Compound & Space group & Case & Functional & Remark & Result \\
\hline
amorphous In-Ga-Zn oxide (In:Ga:Zn = 2:2:1) & - & Ga atom (bonded to 5 O; 3.80 Å from the defect) at interstitial H (charge -1; as H on metal; nearest metals Ga at 1.7 Å, Zn at 1.7 Å, In at 3.0 Å, Ga at 3.0 Å and In at 3.2 Å) & LAK on r2SCAN geometries & such values missed their lab check; a learned potential made the glass; usually not the lowest form at this charge; includes a lasting rearrangement of the glass & C_Q (e²qQ/h) of ⁷¹Ga -10.5 MHz \\
AlN (aluminium nitride) & - & aluminum monovacancy (V$_\text{Al}$), charge -1, spin 1, about Cs symmetry, nucleus: Al with 4 N at 1.87 to 1.90 Å, 1.87 Å from the atom with the most spin & DD-PBE0 on HSE06 geometries & - & ²⁷Al C$_Q$ 3.85 MHz; ∫(ρ↑ − ρ↓) dV over the atom's Voronoi cell 0.001 electrons \\
electron-attachment-induced cleavage of vapor-phase SiHBr$_3$ into neutral SiHBr$_2$ and the atomic bromine anion & - & - & PBE0-D3(BJ)//ωB97X-D3(BJ) & not checked against measurements & thermochemical onset at 0 K 0.54 eV \\
N vacancy near the interface of SiO$_2$ on Si$_3$N$_4$ & - & 1.1 Å deep in the a-SiO$_2$ layer measured from interface 1, bonded to 3 Si & r²SCAN & one site in one model; shallow levels aren't counted; the defect moves or rebonds away from this site; probably a metastable form & equilibrium charge state for E$_F$ = E$_{VBM}$ of a-Si$_3$N$_4$ 1 e; thermodynamically stable charge state for E$_F$ at the a-Si$_3$N$_4$ CBM -1 e \\
gas-phase reaction Mg(NMe2)2 → MgH(NMe2) + MeN=CH2 & - & - & PBE0-D3(BJ) & not checked against measurements & ΔH_298K for the reaction 139.9 kJ mol⁻¹; reaction entropy at a temperature of 298 K and a pressure of 1 bar 167 J/(mol K) \\
trigonal yttrium oxide fluoride & - & ruthenium on the yttrium site (Ru$_\text{Y}$) & r²SCAN & - & r$_{min}$(Ru–O), charge state q = 0 1.90 Å; Δr(Ru) from the lattice site, q = 0 0.86 Å; r$_{min}$(Ru–O), charge state q = -1 1.95 Å; Δr(Ru) from the lattice site, q = -1 1.01 Å; r$_{min}$(Ru–O), charge state q = -2 2.03 Å; Δr(Ru) from the lattice site, q = -2 1.10 Å \\
amorphous MgAl2O4 & - & reaction Mg-O + H2O → Mg-OH + H-O of one molecule with one Mg-O bond, at one 2.14 Å bond picked for a low product, with the attacked Mg bonded to 5 O, and the leaving O to 2 Al and 2 Mg at angles of 106°, 116° and 130° to the bond, with the molecule beside it, before it reacts & r2SCAN+rVV10 & a learned potential made the glass; other bonds change too & Bader charge on Mg at the site of attack 1.68 e; QTAIM charge of the leaving O atom -1.65 e; Bader charge of the molecule-derived O -1.43 e; QTAIM charge of the transferred H atom 0.63 e \\
TaSi$_2$ (tantalum disilicide) & P6$_2$22 & vacancy-mediated migration of sodium, Si-site substitutional–vacancy pair, vacancy also on the Si site & PBEsol on r2SCAN geometries & the same calculation in r2SCAN missed its lab check & Q at fixed vacancy concentration 0.90 eV \\
ordered Hf$_{0.5}$Zr$_{0.5}$O$_2$ & Pc & yttrium on the hafnium site (Y$_\text{Hf}$), polar orthorhombic phase, Hf and Zr in alternate (001) planes, charge -1, atom: Hf with 7 O at 2.00 to 2.27 Å, 3.8 Å from the defect & r2SCAN ΔSCF & such values missed their lab check, which had only other elements; the frozen core may make Hf's shifts 10 to 20% too large & change in hafnium 4f binding energy from its perfect-crystal value -0.21 eV; initial-state Hf 4f binding-energy shift with respect to the pristine crystal -0.21 eV; final-state contribution to the Hf 4f core-level shift relative to the perfect crystal 0.00 eV \\
a-In$_2$O$_3$ & - & O atom (bonded to 3 In at 2.06 to 2.12 Å), melt-quench model no. 3, without defects & HSE06 on r2SCAN geometries & such values missed their lab check; a learned potential made the glass & oxygen-17 quadrupolar coupling C_Q 3.84 MHz \\
amorphous oxide of Ga and Zn in the atomic ratio 1:1 & - & Zn atom (bonded to 4 O; 3.65 Å from the defect) (the lower in coupling of 2 such) at an O vacancy holding two H (charge +2; as one H on metal and a hydroxyl; the missing O was bonded to 2 Ga and 2 Zn; nearest metals Ga at 1.8 Å, Zn at 2.6 Å, Zn at 2.9 Å, Ga at 3.0 Å and Zn at 3.1 Å) & HSE06 on r2SCAN geometries & such values missed their lab check; a learned potential made the glass & ⁶⁷Zn quadrupolar coupling constant C_Q -30.6 MHz \\
zinc-blende GaAs & F-43m & interstitial Ag & r²SCAN & - & r$_{min}$(Ag–Ga), charge state q = +1 2.59 Å \\